Calculated properties

Compound  System  Functional  Remark  Fermi energy relative to the Ge VBM at which charge states +1 and 0 are equally stable [eV]
interstitial H near the GeO2/Ge(110) interface  0.9 Å from interface 2 in a-GeO2, bonded to 1 O for q = +1 and to 1 O for q = -1  HISS  one site in one model; a metastable level in HSE06; the H stays a proton, with its electrons on the stack's own atoms; the same calculation in HSE06 missed its lab check  0.92